Compound	Space group	System	Functional	Remark	Result
gaseous TiO(OH)	-	name: hydroxooxotitanium	G0W0@ωB97X-D3(BJ)//ωB97X-D3(BJ)	not checked against measurements	electron binding energy of occupied level 1, numbered downward from the highest with degenerate levels taken together 7.6 eV; electron binding energy of occupied level 2, numbered downward from the highest with degenerate levels taken together 10.7 eV; electron binding energy of occupied level 3, numbered downward from the highest with degenerate levels taken together 10.8 eV; electron binding energy of occupied level 4, numbered downward from the highest with degenerate levels taken together 11.6 eV; electron binding energy of occupied level 5, numbered downward from the highest with degenerate levels taken together 16.1 eV; electron binding energy of occupied level 6, numbered downward from the highest with degenerate levels taken together 26.0 eV
(100) surface of LiF	-	ligand transfer F* + Ga(NMe2)3 → NMe2* + GaF(NMe2)2, which hands NMe2 to a top Li atom (originally bonded to 5 F), lateral cell area of 1.18 nm²	RPBE//r²SCAN+rVV10	r2SCAN+rVV10 missed its lab check on barriers; a lower path may exist; no saddle was found; the product has a lower form	activation energy E_a, referenced to the adsorbed state 2.13 eV
reaction Ir(CH2CHCHCH2)(Cp)* → Ir(cyclo[CCHCHCHCH])(CH2CHCHCH2)* + H* on Ir(211) precovered with 7.7 NH per nm²	-	simulation cell of 1.82 nm² in the surface plane	RPBE//rev-vdW-DF2	the reactant is unbound in this method, so this means little	E_TS − E_IS, with the adsorbed reactant as initial state 1.44 eV
Al2O3 on GaN(0001)	-	O atom (bonded to 1 H at 0.98 Å and 2 Al at 1.85 to 1.89 Å; bonded to the added H; 5.1 Å into the amorphous Al2O3 from the interface at the N face (000-1) of GaN) at interstitial H (charge +1; 5.3 Å into the amorphous Al2O3 from the interface at the N face (000-1) of GaN) in a stack	HSE06 ΔSCF	atoms' shifts narrowly missed their lab check; one small model of the interface; the glass has partly ordered; includes a wider rearrangement of the stack	E_B(O 1s, with defect) − E_B(O 1s, same atom without defect) 2.42 eV
monoclinic zirconium(IV) oxide	P2₁/c	vacancy–gallium defect pair (Va_O–Ga_Zr), defect charge +2, S = 1/2, O position (3 × Zr, d_avg = 2.09 Å), ~C1 point symmetry	PBEsol on HSE06 geometries	-	total spin population on the Ga atoms -0.01 electrons; total spin population on the O atoms 1.03 electrons; total spin population on the Zr atoms -0.02 electrons
amorphous form of Ga₂O₃	-	Ga atom (bonded to 5 O; 3.78 Å from the defect) at an O vacancy (charge +2; the missing O was bonded to 3 Ga; nearest metals Ga at 1.7 Å, Ga at 2.1 Å, Ga at 2.8 Å, Ga at 3.1 Å and Ga at 3.6 Å)	HSE06 on r²SCAN geometries	such values missed their lab check; a learned potential made the glass; includes a lasting rearrangement of the glass	nuclear quadrupole coupling constant C_Q of ⁷¹Ga -19.6 MHz
β-trisilicon tetranitride	P6₃/m	substitutional iridium on the silicon site (Ir_Si), charge -2, spin 1/2, about C1 symmetry, nucleus: N with 3 Si at 1.73 to 1.78 Å, 3.09 Å from the atom with the most spin	r²SCAN on HSE06 geometries	the ground state is unsure	quadrupolar coupling constant C_Q for nitrogen-14 -2.14 MHz; Voronoi spin population of the atom 0.060 electrons
Si–Ge bond cleavage in Si(GeH₃)₃-GeH₃ (SiGe cluster model) by OH⁻ and N(CH₃)₄⁺ in aqueous solution	-	3 additional explicit water molecules, 1 M preassociated etchant, associative pathway	ωB97M-V/SMD//B3LYP-D4	this method missed its lab check	electronic energy ΔE of the prereaction complex referenced to the free reactants -32.0 kJ mol⁻¹; electronic energy ΔE of the first TS (formation of the silicon-oxygen bond) with the isolated reactants as zero -23.0 kJ mol⁻¹; E_el(INT1, adduct) − E_el(separated reactants) -38.6 kJ mol⁻¹; E_el(INT2, bond cleaved, new group on the center) − E_el(separated reactants) -39.1 kJ mol⁻¹; electronic energy of TS3 (H transfer) relative to the separated reactants -20.5 kJ mol⁻¹; ΔE_elec of the product complex vs. separated reactants -100.4 kJ mol⁻¹
isolated F adatom on the bare RuO₂(110) surface	-	-	transition-state theory on rev-vdW-DF2	the same calculation in r2SCAN+rVV10 missed its lab check on barriers	hopping rate per path in the easiest direction at 25 °C 0.00079 s⁻¹; hopping rate per path in the easiest direction at 100 °C 1.2 s⁻¹; hopping rate per path in the easiest direction at 250 °C 4800 s⁻¹; hopping rate per path in the easiest direction at 400 °C 490000 s⁻¹
titanium disilicide	Cmcm	vacancy-mediated lanthanum diffusion, substituting for Si, with an Si vacancy partner, cell setting a < c < b	PBEsol on r²SCAN geometries	not checked against measurements; activation energies built on it missed their lab check	E_m along [100] 2.52 eV; upper-bound migration barrier for diffusion in the (010) plane 2.59 eV; upper limit on the migration energy for diffusion in all three dimensions 3.79 eV; maximum saddle-point energy of the dopant-moving jumps, with the lowest dopant–vacancy pair as zero 2.52 eV
(110) surface of CuCl	-	reaction Cu* + Cl* + 2 PEt3(g) → Cu vacancy + CuCl(PEt3)2(g) at a top Cu atom (originally bonded to 3 Cl), lateral cell area of 1.60 nm²	HSE06-D3(BJ)//r²SCAN+rVV10	not checked against measurements; the whole slab distorted, so it may not be the real surface	energy change of the overall reaction per etched atom -0.44 eV
gaseous SbMe2(NHtBu)	-	name: (tert-butylamido)dimethylantimony	G0W0@ωB97X-D3(BJ)//ωB97X-D3(BJ)	not checked against measurements	electron binding energy of occupied level 2, numbered downward from the highest with degenerate levels taken together 8.6 eV; electron binding energy of occupied level 3, numbered downward from the highest with degenerate levels taken together 10.6 eV; electron binding energy of occupied level 4, numbered downward from the highest with degenerate levels taken together 11.2 eV; electron binding energy of occupied level 5, numbered downward from the highest with degenerate levels taken together 12.0 eV; electron binding energy of occupied level 6, numbered downward from the highest with degenerate levels taken together 13.0 eV; electron binding energy of occupied level 7, numbered downward from the highest with degenerate levels taken together 13.0 eV